{"compound": "RbLiMoO4", "space_group": "Cc", "method": "r2SCAN", "magnetization M [Bohr magnetons per atom]": 0.00}